Computed values

At the r²SCAN level, TaMnGa4Al2 (P4/mmm) shows a computed E_gap of 0.00 eV.
According to PBE0, orthorhombic CaAl2ThO6 (Pmn21) has a computed E_gap of 7.76 eV.